DFT results

EAM (force field) run on tetragonal CoCu2(001) surface (space group I4/mmm), 16.5 Å thick film finished: surface energy γ = 1.5 J/m2
PBEsol run on cubic BeNi(110) surface (space group Pm-3m), 3.7 Å thick film finished: surface energy γ = 2.7 J/m2
PET-OMAD-S (machine-learned potential) run on rhombohedral Ba2ScTaS6(11-20) surface (space group R-3), 3.5 Å thick film finished: surface energy γ = 0.8 J/m2
PBE run on orthorhombic AgTlSe(010) surface (space group Pnma), 9.4 Å thick film finished: surface energy γ = 0.2 J/m2
r2SCAN+rVV10 run on NiZnAs2Te2 (space group Pmn21), (110) surface, 8.2 Å film (remark: doubtful: it includes the strain energy of another functional's geometry) finished: surface energy γ = 0.5 J/m2
PBE run on hexagonal EuGe2(11-20) surface (space group P6/mmm), 8.8 Å thick film finished: surface energy γ = 0.5 J/m2
r2SCAN run on tetragonal RuNiCu(110) surface (space group I4mm), 7.3 Å thick film (remark: doubtful: it includes the strain energy of another functional's geometry) finished: surface energy γ = 2.3 J/m2
PBEsol run on rhombohedral ordered Cd0.4Zn0.6S(11-20) surface (space group R3m), 5.9 Å thick film finished: surface energy γ = 0.5 J/m2
r2SCAN run on NiAl3 (space group C2/m), (010) surface, 5.6 Å film (remark: doubtful: it includes the strain energy of another functional's geometry) finished: surface energy γ = 1.3 J/m2
PBE run on fcc Co(110) surface, 3.7 Å thick film (remark: doubtful: it includes the strain energy of another functional's geometry) finished: surface energy γ = 2.5 J/m2; vs experiment: Co (Fm-3m): mean surface energy = 2.282 J/m² (high temperature, near melting point)
PBEsol+D3(BJ) run on perovskite MgGeO3 (space group Pnma), (100) surface, 10.3 Å film (remark: doubtful: it includes the strain energy of another functional's geometry) finished: surface energy γ = 2.0 J/m2
PBEsol run on WMoSi4 (space group C2/m), (100) surface, 11.7 Å film finished: surface energy γ = 2.7 J/m2
PBE run on Sr3CrN3 (space group P63/m), (0001) surface, 10.5 Å film (remark: doubtful) finished: surface energy γ = 0.6 J/m2
MEAM (force field) run on L12 Ni3Fe(111) surface, 6.0 Å thick film finished: surface energy γ = 1.9 J/m2
PBEsol run on trigonal Ta6C2N(11-20) surface (space group P312), 10.8 Å thick film (remark: doubtful: it includes the strain energy of another functional's geometry) finished: surface energy γ = 3.8 J/m2
PBEsol run on hexagonal SiC(11-20) surface (space group P-6m2), 7.7 Å thick film (remark: doubtful: it includes the strain energy of another functional's geometry) finished: surface energy γ = 2.0 J/m2; vs experiment: SiC (phase not stated): mean surface energy = 2.8 J/m² (ceramic)
LDA run on Y2ScAlO6 (space group R-3), (11-20) surface, 5.5 Å film (remark: doubtful: it includes the strain energy of another functional's geometry) finished: surface energy γ = 1.4 J/m2
PBEsol run on hcp Cu(0001) surface, 16.5 Å thick film finished: surface energy γ = 1.6 J/m2; vs experiment: Cu (Fm-3m): mean surface energy = 1.78 J/m²
PBEsol run on delafossite PtCoO2(11-20) surface, 8.4 Å thick film finished: surface energy γ = 1.9 J/m2
MACE-MPA-0 (machine-learned potential) run on monoclinic TaWGe2Si2(100) surface (space group C2/m), 8.2 Å thick film finished: surface energy γ = 1.5 J/m2
PW91 run on wurtzite MgTe(11-20) surface (space group P63mc), 16.0 Å thick film finished: surface energy γ = 0.3 J/m2
PW91 run on rhombohedral ordered Cs0.5K0.5Br(11-20) surface (space group R-3m), 7.5 Å thick film (remark: doubtful: it includes the strain energy of another functional's geometry) finished: surface energy γ = 0.2 J/m2
PET-OMat-S (machine-learned potential) run on rhombohedral WSiC2(11-20) surface (space group R3m), 7.8 Å thick film finished: surface energy γ = 1.9 J/m2
r2SCAN run on rhombohedral Al2CTe(11-20) surface (space group R3m), 9.1 Å thick film (remark: doubtful: it includes the strain energy of another functional's geometry) finished: surface energy γ = 0.4 J/m2